{"compound": "Ga3As2Sb", "space_group": "R3", "system": "neutral Ga vacancy (site 1 of 4), 24-atom cell, from the pure elements", "method": "r²SCAN", "defect formation energy [eV]": 2.50}
{"compound": "CuSbS2", "space_group": "C2/c", "system": "(001) surface, 5.3 Å film", "method": "r²SCAN", "surface energy [J/m²]": 0.14}
{"compound": "Ni₂YCaAs₂", "space_group": "P3̄m1, No. 164", "system": "La incorporated on the Ca sublattice (LaCa), substitution level 1/4", "method": "GGA-PBEsol", "density of states within about 0.4 eV of the Fermi level [states/eV per atom]": 0.525}
{"compound": "(101) Zn₂CuY₃ surface", "space_group": "P4/mmm, No. 123", "system": "13.2 Å thick film", "method": "GGA-PBEsol", "work function [eV]": 3.40}
{"compound": "Ge₆S₃SeTe₂", "space_group": "P1, No. 1", "system": "neutral Ge on the S site (GeS) (5-fold site), 24-atom cell, chemical potentials of the pure elements", "method": "WC", "remark": "doubtful: it includes the strain energy of another functional's geometry", "defect formation energy [eV]": 1.64}
{"compound": "CuLi₅", "space_group": "Amm2, No. 38", "method": "r²SCAN", "density of states within about 0.4 eV of the Fermi level [states/eV per atom]": 0.377}
{"compound": "Al₂Ga₃As₄Sb", "space_group": "Cm, No. 8", "method": "DFT-LDA", "hole mass (harmonic mean over directions) [m_e]": 0.102}
{"compound": "Mo₉Nb₃S₆As₂Se₁₆", "space_group": "Cm, No. 8", "system": "widely separated impurity pair", "method": "OFR2", "density of states within about 0.4 eV of the Fermi level [states/eV per atom]": 0.450}
{"compound": "Cr5P4", "space_group": "I4/m", "method": "HSE", "density of states within about 0.4 eV of the Fermi level [states/eV per atom]": 0.344}
{"compound": "Zr8C3N2", "space_group": "C2/m", "method": "r²SCAN", "energy of formation [eV per atom]": -1.17}
{"compound": "NiPtRuV", "space_group": "Pmmm, No. 47", "system": "Ti incorporated on the vanadium sublattice (Ti_V), substitution level 1/8", "method": "HSE", "substitution energy [eV]": -1.32}
{"compound": "(001) Ca₂PN₃ surface", "space_group": "Cmce, No. 64", "system": "5.6 Å thick film", "method": "GGA-PBEsol", "theoretical smallest direct gap [eV]": 2.337}
{"compound": "ZrBrCl", "space_group": "P2₁/m, No. 11", "system": "two-dimensional (2D) nanosheet, thickness 1 layer", "method": "HSE03", "theoretical band gap [eV]": 0.91}
{"compound": "ScIrCoIn", "space_group": "F-43m", "method": "HSE", "theoretical band gap [eV]": 0.00}
{"compound": "ZrBi₃Ag₃S₈", "space_group": "R3̄m, No. 166", "method": "HSE", "theoretical widest gap near the Fermi level [eV]": 1.272, "theoretical gap between filled and empty levels [eV]": 1.272}
{"compound": "FeCsS₂O₈", "space_group": "P3̄, No. 147", "method": "PET-OMat-S (machine-learned potential)", "remark": "not the ground state", "shear modulus (Hill average) [GPa]": 20.72, "Young's modulus (Hill average) [GPa]": 48.77, "elastic constant C11 [GPa]": 66.00, "elastic constant C12 [GPa]": 3.24, "elastic constant C13 [GPa]": 15.30, "elastic constant C33 [GPa]": 32.85}